Computed values

SrAgAu4 (P-6m2, No. 187); LDA; density of states within about 0.4 eV of the Fermi level: 0.363 states/eV per atom
Li2LaYCu4P4 (P-3m1, No. 164), (1+1) SL; mBEEF; density of states within about 0.4 eV of the Fermi level: 0.066 states/eV per atom
Zr2Co (I4/mmm, No. 139); LDA; density of states within about 0.4 eV of the Fermi level: 1.310 states/eV per atom; spin polarisation near the Fermi level: -4.18 %; largest spin moment on one atom: 0.265 μB
A15 Mo3Si (Pm-3n); TASK; density of states within about 0.4 eV of the Fermi level: 0.440 states/eV per atom
TiCoB3 (Cmcm, No. 63); HISS; density of states within about 0.4 eV of the Fermi level: 0.126 states/eV per atom
RhAuIn4 (P4/mmm); r2SCAN+SOC; density of states within about 0.4 eV of the Fermi level: 0.407 states/eV per atom
NiPtZn6 (P4/nmm, No. 129), (2+2) SL; r2SCAN; density of states within about 0.4 eV of the Fermi level: 0.250 states/eV per atom
ZrTaV4 (F-43m, No. 216), (1+1) SL; r2SCAN; density of states within about 0.4 eV of the Fermi level: 1.603 states/eV per atom; highest zone-centre vibration of the computed cell: 291.0 cm⁻¹
Mo6MgCd (P-4m2, No. 115), (2+2) SL; HSE06 (remark: doubtful: the average over energy may be far from the value at the Fermi level itself, and can even change the other way); density of states within about 0.4 eV of the Fermi level: 0.520 states/eV per atom
Ti2Pt3 (Cmcm, No. 63); PBEsol; density of states within about 0.4 eV of the Fermi level: 0.715 states/eV per atom
aluminum monotelluride (AlTe) (P63/mmc, No. 194); WC; density of states within about 0.4 eV of the Fermi level: 0.337 states/eV per atom
L12 Ni3Ge (Pm-3m); LAK; density of states within about 0.4 eV of the Fermi level: 0.702 states/eV per atom
USbSe (P4/nmm); BEEF-vdW; density of states within about 0.4 eV of the Fermi level: 1.495 states/eV per atom; spin polarisation near the Fermi level: 84.74 %; largest spin moment on one atom: 2.564 μB; vs experimental value: ordered moment 1.5 μB (ZrSiS type, for U)
TaFe2Pt (P4/mmm, No. 123); MGGAC; density of states within about 0.4 eV of the Fermi level: 0.540 states/eV per atom; spin polarisation near the Fermi level: -65.78 %; largest spin moment on one atom: 2.049 μB
Ni2In3 (P-3m1); LAK; density of states within about 0.4 eV of the Fermi level: 0.311 states/eV per atom
Cu4SnGeS2Te4 (Pmn21, No. 31), (2+2) SL; PBEsol; density of states within about 0.4 eV of the Fermi level: 0.290 states/eV per atom